Computed values

LDA predicts that cubic perovskite sodium tantalum oxide (+2% biaxial strain in the (001) plane) (remark: doubtful) has a harmonic average of the effective mass of holes over crystal directions of 1.645 m_e.
PBEsol+D3(BJ) predicts that GaAl3P3As (Cm) has a harmonic average of the effective mass of holes over crystal directions of 0.273 m_e.
r2SCAN+rVV10 predicts that RbBi2 (Fd-3m) (remark: doubtful: the k-mesh, or the interpolation on it, may be too coarse) has an electronic DOS in a window of about ±0.2 eV centered on the Fermi energy of 0.667 states/eV per atom.
rev-vdW-DF2 gives orthorhombic germanium(II) sulfide (Pnma) (+2% uniaxial strain along [010]) a longest Ge–X distance (X = first-shell neighbor) of 2.487 Å and a strain averaged over the two transverse directions of -0.840 %.